Calculated properties

hybrid DFT (HSE06) run on Na2HfSeS2 [C2/m] finished: computed energy band gap = 2.84 eV
DFT (r2SCAN) run on Ca3AgGa2 [Cmmm] finished: CIELAB lightness = 80, redness (a*) = 3, color parameter b* = 7, C* = 8
DFT (r2SCAN) run on Cs2SiF6 [Fm-3m] finished: G-modulus = 7.2 GPa, elastic modulus (E) = 19.2 GPa, negative ratio of transverse to axial strain = 0.34, mass per unit volume = 3.86 g/cm3, B = 19.9 GPa, universal anisotropy index (5G_V/GR + KV/KR − 6) = 0.00
r2SCAN+rVV10 run on SrCa2Se3 [P-3m1] finished: G-modulus = 34.6 GPa, elastic modulus (E) = 84.8 GPa, negative ratio of transverse to axial strain = 0.22, mass per unit volume = 4.11 g/cm3, B = 51.3 GPa, universal anisotropy index (5G_V/GR + KV/KR − 6) = 0.47
DFT (r2SCAN) run on LuYV2O8 [I-4m2] finished: V 3d PDOS per atom integrated over occupied states = 2.9, vanadium 3d band centre (filled states only, valence band top at zero) = -3.06 eV, O 2p PDOS per atom integrated over occupied states = 4.8, oxygen 2p band centre (filled states only, valence band top at zero) = -1.99 eV
DFT (r2SCAN) run on Ca4Au3Sn [Pmm2] finished: Au 5d PDOS per atom integrated over occupied states = 9.8, centroid of the occupied Au 5d PDOS (EF = 0) = -4.67 eV, Sn 5s PDOS per atom integrated over occupied states = 1.7, centroid of the occupied Sn 5s PDOS (EF = 0) = -7.19 eV, Sn 5p PDOS per atom integrated over occupied states = 3.9, centroid of the occupied Sn 5p PDOS (EF = 0) = -1.80 eV
DFT (r2SCAN) run on Sr6Ag5Ga [Immm] finished: formation energy from the elements = -0.26 eV atom⁻¹
r2SCAN+rVV10 shifted to the HSE06 gap run on C13H19AlCl2N2 [C2/c] finished: lowest photon energy with direct absorption coefficient α_dir ≥ 1 μm⁻¹ = 4.66 eV, computed optical absorption onset relative to Eg = 0.00 eV, lowest photon energy with direct absorption coefficient α_dir ≥ 10 μm⁻¹ = 4.68 eV, direct optical absorption coefficient α at λ = 589 nm = 0.00 per μm, ideal solar conversion efficiency of a 0.5 micron thick PV cell without phonon-assisted absorption = 0.0 %
r2SCAN+U run on Ra2UAmO6 [C2/m] finished: magnitude of the spin contribution to the uranium magnetic moment in the presence of SOC = 0.88 μ_B, magnitude of the spin contribution to the americium magnetic moment in the presence of SOC = 5.12 μ_B
DFT (r2SCAN) run on Ta5Mo4Pd [P4/mmm] finished: CIELAB lightness = 80, redness (a*) = 2, color parameter b* = 5, C* = 5
DFT (r2SCAN) run on Sr3Al4 [Immm] finished: imaginary part of the dielectric constant due to interband transitions at 0.5 eV = 27, imaginary part of the dielectric constant due to interband transitions at 0.75 eV = 26, imaginary part of the dielectric constant due to interband transitions at 1 eV = 20, imaginary part of the dielectric constant due to interband transitions at 1.25 eV = 22, imaginary part of the dielectric constant due to interband transitions at 1.5 eV = 24, imaginary part of the dielectric constant due to interband transitions at 2 eV = 10
r2SCAN+rVV10 shifted to the HSE06 gap run on Cs2Rb3AuP2 [P63/mmc] finished: refractive index for 589 nm light polarised normal to the c axis = 2.47, refractive index along the c axis at 589 nm = 2.83